DFT results

| Compound | Space group | Case | Method | Remark | Result |
|---|---|---|---|---|---|
| [Bi(C3H4N2)(OH)(H2O)5]2+ cation in aqueous media | - | distorted pentagonal bipyramidal, singlet, ligand bound by 1 ring N, protonated at ring N; ligand, in any protonation state: imidazole | B3LYP-D4/C-PCM with no outer waters | - | O-H bond length of the most positive H 0.972 Å; zero-point energy 537.6 kJ/mol; coordination number of Bi 7 |
| α-cristobalite SiO2(101) with 4.9 single silanols per nm² | - | Hf atom (in Cl2Hf; bonded to 2 Cl, and to 2 O of the surface) of the adsorbed product of the step O-H* + O-HfCl3* → (O)2HfCl2* + HCl (earlier: HfCl4 binds at O-H and loses Cl as HCl), coverage 0.61 per nm² | PBEsol ΔSCF on r²SCAN+rVV10 geometries | its lab check passed, but had no case like this; its calibration, in a metal, may not carry over; the product may have lower forms; less sure for a transition metal in a compound | core-level Hf 4f7/2 binding energy (from the vacuum level of the adsorbate-free surface, calibrated to one measured line) 22.91 eV |
| Cr single atom on a free-standing 1H-MoTe2 monolayer with a single O-for-Te substitution in the top Te layer | - | where it lands from above | r²SCAN+rVV10 | - | Bader charge of Cr 0.77 e; Hirshfeld moment of Cr 4.49 μB; net spin moment 6 μB; shortest Cr-O distance 1.96 Å; shortest Cr-Te distance 2.89 Å; shortest Cr-Mo distance 2.99 Å |
| solid Ru(C7H4BrO2)(acac)2 (C7H4BrO2 has SMILES O=c1ccc(Br)ccc1[O-]) | - | molecular crystal, space group P21, 2 formula units per primitive cell | r²SCAN-D4//rev-vdW-DF2 | the same calculation in rev-vdW-DF2 missed its lab check on differences between like compounds | static sublimation energy (no vibrations) 156.5 kJ/mol; sublimation enthalpy at 298 K (estimated as the static energy minus 2RT) 151.6 kJ/mol; D4 dispersion part of the static sublimation energy 93.1 kJ/mol |
| perovskite SrHfO3 with 2 substitutional N_O and 1 V_O in 8 formula units | - | lowest arrangement found, stress-free, space group P1 | HSE06 on r²SCAN+rVV10 geometries | not checked against measurements | computed band gap 3.48 eV |
| amorphous HfO2 surface with an OH density of 6.7 nm⁻² | - | reaction O-H* + Hf(MeCp)2Me2 → O-Hf(MeCp)Me2* + MeCpH (Hf(MeCp)2Me2 = dimethylbis(methylcyclopentadienyl)hafnium), 1.19 nm² cell, gas at 10 Pa | transition-state theory on rev-vdW-DF2//r²SCAN+rVV10 | this method missed its lab check on sticking probabilities; a lower path may exist; crowded by its periodic images; one patch of a glass that a learned potential made; with estimated vibrations | log10 of the rate constant of the reaction from the adsorbed state in s⁻¹ (250 °C) -0.1 |
| MoO2Br(ad) → MoOBr(ad) + O(ad) on β-Mo2N(001) (Mo/N-terminated) | - | - | optB88-vdW//rev-vdW-DF2 | this method puts whole depositions too far uphill | reaction energy (each species adsorbed separately) 0.25 eV |
| InGaZnO4 (indium gallium zinc oxide) | P2/m | Si incorporated on the Ga sublattice complexed with Si incorporated on the Ga sublattice (Si_Ga–Si_Ga), Ga and Zn ordered in rows, charge +2, Ci but nearly C2h symmetry, local vibrational mode: the 2nd highest of 8 | PBEsol at r²SCAN's lattice | its lab check passed, but had no case like this | harmonic wavenumber 890 cm-1 |
| Si0.5Ge0.5(100)-(2×1), with one H on each dimer atom | - | etch step (*Ge)2(*SiH)GeF + HF(g) + H2O(g) → (*Ge)2GeF2 + *SiH2 + H2O(g) (HF breaking the Ge-Si dimer bond, with H2O as the proton's relay), 1.22 nm² cell | r²SCAN+rVV10 | one random arrangement of the alloy | length of the new Ge-F bond in the product 1.74 Å; length of the new Si-H bond in the product 1.48 Å |
| FeF + CO dissociation channel of the isolated FeF(CO) molecule | - | - | CCSD(T)//ωB97X-D3(BJ) | not checked against measurements; a ground state's spin is unsure | bond dissociation energy at 0 K 1.21 eV |
| SiClCH3(a) → SiCH3(a) + Cl(a) on the (110) face of CsCl-prototype RuSi terminated by both Ru and Si | - | - | RPBE//rev-vdW-DF2 | the top lies below the separated reactants or products | activation barrier from the adsorbed reactant 0.57 eV |
| Cu | Fm-3m | step edge parallel to [1-12] between (110) terraces, unreconstructed, one layer high, from the vicinal (11 9 -1) surface with terraces 10.3 Å wide | RPBE on rescaled PBEsol geometries | the same calculation in r2SCAN+rVV10 missed its lab check | step formation energy per period 128 meV; step formation energy per length 28.4 meV/Å |
| anatase TiO2 | - | Bi incorporated on the Ti sublattice (Bi_Ti), with the pure elements as reservoirs | rev-vdW-DF2 with HSE06 band edges | not checked against measurements | formation energy with Fermi level in mid gap 7.46 eV; most stable charge with Fermi level in mid gap 1 e |
| TlCuSe2 | I-42d | r2SCAN structure | PBEsol + Boltzmann transport with a constant mean free path | the same calculation in r2SCAN missed its lab check; its Fermi surface is small, so slight doping could change this greatly; it has a gap, or nearly one, in some functional, so may be no metal | apparent carrier density from the size of the mean Hall coefficient at 295 K 0.0276 ×10²² cm⁻³; Hall mobility at 295 K per nm of mean free path 5.66 cm²/(V s) |
| isolated Li⁰–Lu⁰ atom pair | - | lowest electronic state found, relative to the separate atoms | scalar-relativistic MP2 | not checked against measurements | interaction energy (0.125 Å apart) 9026.0 eV; interaction energy (0.15 Å apart) 6461.0 eV; interaction energy (0.2 Å apart) 3581.3 eV; interaction energy (0.25 Å apart) 2160.4 eV; interaction energy (0.3 Å apart) 1399.5 eV; interaction energy (0.35 Å apart) 953.4 eV |
| amorphous In-Ga-O with In:Ga = 1:5 | - | Ga atom (bonded to 5 O; 3.85 Å from the defect) at an O vacancy holding one H (charge -1; as H on metal; the missing O was bonded to 1 In and 3 Ga; nearest metals Ga at 1.5 Å, Ga at 2.1 Å, Ga at 2.1 Å, In at 2.3 Å and In at 3.5 Å) | LAK on r²SCAN geometries | such values missed their lab check; a learned potential made the glass; metals trap two of the electrons, and in HSE06 such forms are almost never as stable as charge +1; the sign means little, as η is near 1 | quadrupole coupling C_Q of ⁷¹Ga -12.7 MHz |